Formula  Symmetry  Case  Functional  Remark  A$_{iso}$(⁶⁹Ga) [MHz]  Axial hyperfine coupling constant b of ⁶⁹Ga (with A∥ = a + 2b) [MHz]
beta-Ga$_{2}$O$_{3}$  C2/m, #12  V$_\text{O}$–V$_\text{Ga}$ complex, charge 0, spin 1/2, on the Ga site with 4 O at a mean 1.84 Å and the O site with 3 Ga at a mean 1.91 Å, about Cs symmetry, nucleus: Ga with 6 O at 1.96 to 2.03 Å, part of the defect, 3.67 Å from the atom with the most spin  PBEsol on HSE06 geometries  the isotropic part lacks core polarization  -14.1  0.35
wurtzite GaN  -  Ti$_\text{Ga}$, charge 0, spin 1/2, about Cs symmetry, nucleus: Ga with 4 N at 1.94 to 1.96 Å, 3.16 Å from the atom with the most spin, mean of 2 alike  r2SCAN on HSE06 geometries  the isotropic part lacks core polarization; in a test radical the isotropic part was over 25% off the all-electron value  83.5  1.93